1. TS of the gas-phase protonolysis WOCl4 + HN(CH3)2 → WO(N(CH3)2)Cl3 + HCl, singlet pathway: ωB97X-D3(BJ) r(W–Cl) for the bond being broken 2.87 Å, MBO of the breaking W–Cl bond 0.36, r(H–N) for the bond being broken 1.50 Å, MBO of the breaking H–N bond 0.21, length of the developing tungsten–nitrogen bond 2.05 Å, Mayer bond order of the developing tungsten–nitrogen bond 0.86